B2GP-PLYP-D3(BJ)//ωB97X-D3(BJ) run on F⁻ + FCO⁺ ion-pair channel of gas-phase COF2 under electron impact (remark: not checked against measurements) finished: thermochemical onset at 0 K = 11.09 eV
ωB97M-V//ωB97X-D3(BJ) run on gas-phase electron-impact dissociative ionization e + RuF2Cl → RuFCl⁺ + F + 2e (remark: not checked against measurements) finished: thermochemical onset at 0 K = 13.46 eV
ωB97M-V//ωB97X-D3(BJ) run on dissociative attachment of a free electron to SnCl3(NSi2H6) (gas phase, products SnCl2(NSi2H6)⁻ and Cl) (remark: not checked against measurements) finished: thermochemical onset at 0 K = -0.29 eV
r2SCAN-D4//ωB97X-D3(BJ) run on gas-phase dissociative electron attachment e⁻ + LaCl3(NCMe) → LaCl2(NCMe) + Cl⁻, NCMe: acetonitrile (remark: not checked against measurements) finished: thermochemical onset at 0 K = 1.33 eV
r2SCAN-D4//ωB97X-D3(BJ) run on Cl⁻ + BaCl⁺ ion-pair channel of gas-phase BaCl2 under electron impact (remark: not checked against measurements) finished: thermochemical onset at 0 K = 6.37 eV
B2GP-PLYP-D3(BJ)//ωB97X-D3(BJ) run on the gas-phase dissociative electron attachment e⁻ + As(SiMe3)Cl2 → AsCl2 + SiMe3⁻ (remark: not checked against measurements) finished: thermochemical onset at 0 K = 2.00 eV
r2SCAN-D4//ωB97X-D3(BJ) run on gas-phase electron-impact dissociative ionization e + OsO2F2 → OsO2F⁺ + F + 2e (remark: not checked against measurements) finished: thermochemical onset at 0 K = 13.72 eV
r2SCAN-D4//ωB97X-D3(BJ) run on gas-phase dissociative electron attachment e⁻ + TaF4(NHtBu) → TaF3(NHtBu) + F⁻ (remark: not checked against measurements) finished: thermochemical onset at 0 K = 2.95 eV
r2SCAN-D4//ωB97X-D3(BJ) run on gas-phase dissociative electron attachment e⁻ + NbO(OMe)3 → NbO(OMe)2 + OCH3⁻ (remark: not checked against measurements) finished: thermochemical onset at 0 K = 3.09 eV
CCSD(T)//ωB97X-D3(BJ) run on gas-phase dissociative electron attachment e⁻ + AlMe2(OH2) → AlMe(OH2)⁻ (as loosely held pieces) + CH3 (remark: not checked against measurements) finished: thermochemical onset at 0 K = 2.05 eV
B2GP-PLYP-D3(BJ)//ωB97X-D3(BJ) run on gas-phase dissociative ionization e⁻ + MoCp2(OH)2 → MoCp(OH)2 + Cp⁺ + 2 e⁻ (remark: not checked against measurements; a ground state's spin is unsure) finished: thermochemical onset at 0 K = 11.03 eV
CCSD(T)//ωB97X-D3(BJ) run on gas-phase dissociative electron attachment e⁻ + Nb(O)Me2 → NbMe2 + O⁻ (remark: not checked against measurements; some of this molecule's thresholds have a large triples correction) finished: thermochemical onset at 0 K = 6.53 eV
r2SCAN-D4//ωB97X-D3(BJ) run on gas-phase ion-pair formation e⁻ + MeSH → CH3⁺ + SH⁻ + e⁻, parent molecule: methanethiol (remark: not checked against measurements) finished: thermochemical onset at 0 K = 10.86 eV
ωB97M-V//ωB97X-D3(BJ) run on reaction Sn(SiCl3)Cl3(g) + e⁻ → Sn(SiCl3)Cl2(g) + Cl⁻(g) (remark: not checked against measurements) finished: thermochemical onset at 0 K = 0.05 eV
B2GP-PLYP-D3(BJ)//ωB97X-D3(BJ) run on the gas-phase ion-pair formation e⁻ + Te(tBu) → Te⁻ + tBu⁺ + e⁻ (remark: not checked against measurements) finished: thermochemical onset at 0 K = 6.86 eV
r2SCAN-D4//ωB97X-D3(BJ) run on gas-phase dissociative ionization e⁻ + Sb(OEt)3 → Sb(OEt)2⁺ + OEt + 2 e⁻ (remark: not checked against measurements; a structure keeps a stray imaginary mode) finished: thermochemical onset at 0 K = 9.79 eV
PBE0-D3(BJ)//ωB97X-D3(BJ) run on gas-phase dissociative ionization e⁻ + TeMe(NCO) → TeMe + NCO⁺ + 2 e⁻ (remark: not checked against measurements) finished: thermochemical onset at 0 K = 14.29 eV
r2SCAN-D4//ωB97X-D3(BJ) run on reaction SnF3I(g) + e⁻ → SnF2I(g) + F⁻(g) (remark: not checked against measurements) finished: thermochemical onset at 0 K = 1.17 eV
PBE0-D3(BJ)//ωB97X-D3(BJ) run on reaction IrF2(OH)(g) + e⁻ → IrF(OH)(g) + F⁻(g) (remark: not checked against measurements) finished: thermochemical onset at 0 K = 0.22 eV
ωB97M-V//ωB97X-D3(BJ) run on Br⁻ + SiHBr⁺ ion-pair channel of gas-phase SiHBr2 under electron impact (remark: not checked against measurements) finished: thermochemical onset at 0 K = 8.25 eV
PBE0-D3(BJ)//ωB97X-D3(BJ) run on gas-phase dissociative electron attachment e⁻ + Se(SiMe3)Cl → Se(SiMe3) + Cl⁻ (remark: not checked against measurements) finished: thermochemical onset at 0 K = -0.85 eV
PBE0-D3(BJ)//ωB97X-D3(BJ) run on reaction FeOCl(g) + e⁻ → FeO(g) + Cl⁻(g) (remark: not checked against measurements; the double hybrid and the other functionals disagree; a ground state's spin is unsure) finished: thermochemical onset at 0 K = 0.47 eV
ωB97M-V//ωB97X-D3(BJ) run on gas-phase ion-pair formation e⁻ + AlMe2(hfac) → AlMe(hfac)⁺ + CH3⁻ + e⁻, hfac: hexafluoroacetylacetonato (remark: not checked against measurements) finished: thermochemical onset at 0 K = 9.49 eV
PBE0-D3(BJ)//ωB97X-D3(BJ) run on I⁻ + C2F3⁺ ion-pair channel of gas-phase C2F3I under electron impact, parent molecule: trifluoroiodoethylene (remark: not checked against measurements; a ground state's spin is unsure) finished: thermochemical onset at 0 K = 9.73 eV
r2SCAN-D4//ωB97X-D3(BJ) run on the gas-phase dissociative ionization e⁻ + Si(nPr)Cl3 → Si(nPr)Cl2 + Cl⁺ + 2 e⁻ (remark: not checked against measurements) finished: thermochemical onset at 0 K = 17.70 eV
r2SCAN-D4//ωB97X-D3(BJ) run on the gas-phase dissociative ionization e⁻ + TeBr3 → TeBr2 + Br⁺ + 2 e⁻ (remark: not checked against measurements) finished: thermochemical onset at 0 K = 13.28 eV
ωB97M-V//ωB97X-D3(BJ) run on gas-phase dissociative ionization e⁻ + Mo(NtBu)(NH2) → Mo(NtBu)⁺ + NH2 + 2 e⁻ (remark: not checked against measurements) finished: thermochemical onset at 0 K = 9.96 eV
CCSD(T)//ωB97X-D3(BJ) run on O⁻ + TaOI⁺ ion-pair channel of gas-phase TaO2I under electron impact (remark: not checked against measurements) finished: thermochemical onset at 0 K = 13.30 eV
r2SCAN-D4//ωB97X-D3(BJ) run on gas-phase ion-pair formation e⁻ + Rh(CO)(CNMe) → Rh(CO)⁺ + CNMe⁻ (as loosely held pieces) + e⁻, CNMe: methyl isocyanide (remark: not checked against measurements) finished: thermochemical onset at 0 K = 10.02 eV
ωB97M-V//ωB97X-D3(BJ) run on gas-phase ion-pair formation e⁻ + MoMeCl3 → MoCl3⁻ + CH3⁺ + e⁻ (remark: not checked against measurements) finished: thermochemical onset at 0 K = 9.44 eV
ωB97M-V//ωB97X-D3(BJ) run on the gas-phase dissociative electron attachment e⁻ + GeMe3Cl → GeMe3 + Cl⁻ (remark: not checked against measurements) finished: thermochemical onset at 0 K = 0.92 eV
B2GP-PLYP-D3(BJ)//ωB97X-D3(BJ) run on dissociative attachment of a free electron to CHF2CF2CHF2 (gas phase, products CHF2CF2CF2⁻ and H), parent molecule: 1,1,2,2,3,3-hexafluoropropane (remark: not checked against measurements) finished: thermochemical onset at 0 K = 2.46 eV